First-principles data

When AlIn3P4 [Cm] is calculated with r2SCAN meta-GGA, the VRH shear modulus G is 37.53 GPa, the E_Hill is 96.11 GPa, the highest Γ-point phonon frequency of the simulation cell is 397.0 cm⁻¹, the mixing energy relative to InP and AlP in the P63mc structure is 16.95 meV per atom, the VRH Poisson's ratio is 0.281 and the empirical Vickers hardness estimate is 5.667 GPa.
When NiAg₈ [I4/mmm] is calculated with MACE-MPA-0 (machine-learned potential), the VRH shear modulus G is 29.06 GPa, the E_Hill is 78.57 GPa, the stiffness matrix element C11 is 136.2 GPa, the stiffness matrix element C12 is 48.93 GPa, the stiffness matrix element C13 is 78.97 GPa and the stiffness matrix element C33 is 108.1 GPa.
When Rb2VMnF6 [Fm-3m] is calculated with DFT (PBEsol), the VRH shear modulus G is 31.37 GPa, the E_Hill is 82.35 GPa, the stiffness matrix element C11 is 124.7 GPa, the stiffness matrix element C12 is 47.41 GPa, the stiffness matrix element C44 is 27.28 GPa and the maximum local spin moment is 4.268 μ_B.
When ordered NaAuBaTe₀.₅Se₁.₅ [P1] is calculated with DFT (PBEsol), the VRH shear modulus G is 10.58 GPa, the E_Hill is 28.30 GPa, the highest Γ-point phonon frequency of the simulation cell is 234.8 cm⁻¹, the mixing energy relative to NaAuBaSe₂ and NaAuBaTe₂ in the P2/c structure is 4.993 meV per atom, the VRH Poisson's ratio is 0.338 and the vL (polycrystal) is 2.705 km s⁻¹.
When MgCu₂Ga₂S₅ [Cm] is calculated with PET-OMat-S (machine-learned potential), the VRH shear modulus G is 29.23 GPa, the E_Hill is 76.95 GPa, the highest Γ-point phonon frequency of the simulation cell is 387.6 cm⁻¹, the VRH Poisson's ratio is 0.316, the vL (polycrystal) is 5.370 km s⁻¹ and the polycrystalline shear wave velocity is 2.784 km s⁻¹.
We ran SevenNet-l3i5 (machine-learned potential) on NbZn₂Ga [P4/mmm] and found that its VRH shear modulus G is 41.03 GPa, its E_Hill is 110.9 GPa, its stiffness matrix element C11 is 178.2 GPa, its stiffness matrix element C12 is 118.2 GPa, its stiffness matrix element C13 is 97.31 GPa and its stiffness matrix element C33 is 147.8 GPa.
We ran DFT (PBEsol) on RbK₂TlI₄ [P2/m] and found that its VRH shear modulus G is 5.98 GPa, its E_Hill is 15.57 GPa, its VRH Poisson's ratio is 0.303, its vL (polycrystal) is 2.257 km s⁻¹ and its polycrystalline shear wave velocity is 1.200 km s⁻¹.
We ran PET-MAD-S 1.6 (machine-learned potential) on RbBC [P6₃/mmc] and found that its VRH shear modulus G is 104.2 GPa, its E_Hill is 242.5 GPa, its stiffness matrix element C11 is 383.1 GPa, its stiffness matrix element C12 is 55.29 GPa, its stiffness matrix element C13 is -10.13 GPa and its stiffness matrix element C33 is 276.2 GPa.
When ordered Sc₀.₆₂₅Al₀.₃₇₅N [R-3m] is calculated with PET-MAD-S 1.6 (machine-learned potential), the VRH shear modulus G is 165.3 GPa, the E_Hill is 395.1 GPa, the stiffness matrix element C11 is 450.5 GPa, the stiffness matrix element C12 is 112.3 GPa, the stiffness matrix element C13 is 81.23 GPa and the stiffness matrix element C33 is 492.3 GPa.
We ran MACE-MPA-0 (machine-learned potential) on ordered Cs₀.₂₅K₀.₂₅Rb₀.₅NaTe [I4mm] and found that its VRH shear modulus G is 8.48 GPa, its E_Hill is 21.75 GPa, its stiffness matrix element C11 is 28.24 GPa, its stiffness matrix element C12 is 8.07 GPa, its stiffness matrix element C13 is 13.04 GPa and its stiffness matrix element C33 is 25.33 GPa.
We ran PET-MAD-S 1.6 (machine-learned potential) on Hf₃NbCN₃ [Immm] and found that its VRH shear modulus G is 131.0 GPa, its E_Hill is 329.4 GPa, its VRH Poisson's ratio is 0.258, its vL (polycrystal) is 5.737 km s⁻¹, its polycrystalline shear wave velocity is 3.278 km s⁻¹ and its elastic Debye temperature θD is 478.8 K.
When GaSc2In3N6 [P3m1] is calculated with PET-OMat-S (machine-learned potential), the VRH shear modulus G is 85.35 GPa, the E_Hill is 220.3 GPa, the stiffness matrix element C11 is 317.4 GPa, the stiffness matrix element C12 is 129.4 GPa, the stiffness matrix element C13 is 87.14 GPa and the stiffness matrix element C33 is 336.3 GPa.
When Hf₃ZrTi₂N₆ [P-6m2] is calculated with MACE-MPA-0 (machine-learned potential), the VRH shear modulus G is 148.9 GPa, the E_Hill is 373.9 GPa, the stiffness matrix element C11 is 477.0 GPa, the stiffness matrix element C12 is 147.2 GPa, the stiffness matrix element C13 is 127.3 GPa and the stiffness matrix element C33 is 535.8 GPa.
We ran PET-MAD-S 1.6 (machine-learned potential) on NbW₂RuN₄ [P3m1] and found that its VRH shear modulus G is 121.9 GPa, its E_Hill is 318.1 GPa, its stiffness matrix element C11 is 388.4 GPa, its stiffness matrix element C12 is 190.5 GPa, its stiffness matrix element C13 is 190.2 GPa and its stiffness matrix element C33 is 557.0 GPa.
When Pb4SbSe2Br [I4/mmm] is calculated with DFT (PBEsol), the VRH shear modulus G is 20.07 GPa, the E_Hill is 52.43 GPa, the stiffness matrix element C11 is 109.5 GPa, the stiffness matrix element C12 is 17.30 GPa, the stiffness matrix element C13 is 9.91 GPa and the stiffness matrix element C33 is 112.4 GPa.
We ran PET-OMat-S (machine-learned potential) on LuIrSi₃ [I4mm] and found that its VRH shear modulus G is 44.78 GPa, its E_Hill is 120.7 GPa, its stiffness matrix element C11 is 163.5 GPa, its stiffness matrix element C12 is 112.3 GPa, its stiffness matrix element C13 is 102.6 GPa and its stiffness matrix element C33 is 236.7 GPa.